First-principles data

SCAN+rVV10 run on Ba2In2O5 (space group C2/m), (001) face, d_slab = 17.8 Å (remark: doubtful: it includes the strain energy of another functional's geometry) finished: γ_surf = 1.22 J/m2
r²SCAN run on antiperovskite Ca3SnO (space group Pm-3m), Te substituting for Sn, 1 in 7 finished: substitution energy = 0.31 eV
HSE run on AgAl6NiTi4 (space group Imm2), neutral O interstitial, 24-atom supercell finished: mean density of states in a window of roughly ±0.4 eV centred on E_F = 0.393 states/eV per atom
rVV10 run on GeSbTe3 (space group R-3), 2D sheet, 1 layer thick finished: cleaving energy = 0.39 J/m2
PET-OMat-S (machine-learned potential) run on Mg2MnSe3 (space group Cm), neutral missing Se atom (next to 2 Mg and 2 Mn), vs. pure elements, 30 atoms/cell (remark: not the ground state) finished: E_form = 3.90 eV
HSE run on AgTlI2 (space group I4/mcm), (100) surface, 8.2 Å film finished: E_vac − E_CBM = 4.03 eV
HSE run on FeNi5 (space group Cmmm), (010) face, d_slab = 10.4 Å (remark: doubtful: it includes the strain energy of another functional's geometry) finished: γ_surf = 2.44 J/m2
HSE12s run on GaGe4Ni2Sc4 (space group C2/m) finished: mean density of states in a window of roughly ±0.4 eV centred on E_F = 0.298 states/eV per atom
r²SCAN run on Ag8Ir (space group I4/mmm), neutral missing Ag atom (next to 10 Ag and 2 Ir), 27-atom supercell finished: mean density of states in a window of roughly ±0.4 eV centred on E_F = 0.460 states/eV per atom
PET-OMat-S (machine-learned potential) run on Bi2U (space group P4/nmm), (001) face, d_slab = 8.8 Å (remark: not the ground state) finished: γ_surf = 0.43 J/m2
r2SCAN+D3(BJ) run on TaNbMo2C2 (space group P3m1), W substituting for Ta, 1 in 4 finished: substitution energy = 1.13 eV
PBEsol+DMFT run on Fe5Si (space group P-3m1) finished: maximum PM-phase persistent d-shell moment = 2.210 μ_B, largest instantaneous d-shell magnetic moment = 2.533 μ_B
HSE run on Al4As4InP (space group Imm2), neutral H interstitial, vs. pure elements, 50 atoms/cell (remark: doubtful: it includes the strain energy of another functional's geometry) finished: E_form = 2.21 eV
MGGAC run on MgZr2 (space group C2/m), (10-11) surface, 5.5 Å film finished: electron work function = 3.53 eV
PET-OMat-S (machine-learned potential) run on Pu2Ni2Sn (space group P4/mbm), (100) surface, 10.5 Å film (remark: not the ground state) finished: γ_surf = 1.21 J/m2
v2-sregTM run on Mo3Nb2Ta (space group P4/mmm), (110) face, d_slab = 4.5 Å finished: electron work function = 4.56 eV
GGA-PBEsol run on Cd4MgS3SeTe (space group Cm) finished: volume = 26.8 Å³/atom
OFR2 run on C3Cr2La2 (space group C2/m), neutral N interstitial, 28-atom supercell finished: mean density of states in a window of roughly ±0.4 eV centred on E_F = 0.672 states/eV per atom
HSE run on Ge7SeSnTe7 (space group P1), neutral Se-on-Te antisite (site 6 of 7), 32-atom supercell finished: calculated width of the largest electronic gap close to E_F = 0.240 eV, calculated energy separation between the highest filled and lowest empty states = 0.240 eV
PET-OMAD-S (machine-learned potential) run on L12 Pd3Sn (space group Pm-3m), Rh dopant on a Pd site, 1 in every 24 substituted finished: substitution energy = 0.42 eV
HSE run on Ba2GeO2S2 (space group P21/m) finished: calculated band gap E_g = 4.10 eV
WC run on FeO2Pt (space group R-3m), (11-20) face, d_slab = 4.2 Å finished: electron work function = 4.47 eV
DFT-LDA run on Ge4VW (space group C2/m), (110) face, d_slab = 9.1 Å finished: electron work function = 5.04 eV
r2SCAN-L run on Ba3Pd7In2 (space group C2/m) finished: mean density of states in a window of roughly ±0.4 eV centred on E_F = 0.439 states/eV per atom